Calculated properties

crystal, space group, system, method, N–O bond length at the defect [Å], total spin magnetic moment [Bohr magnetons]
monoclinic zirconia, P21/c, "N-Y pair (N_O–Y_Zr), charge +1, at a 3-fold site of O, C1 symmetry", r2SCAN meta-GGA, 1.391, 1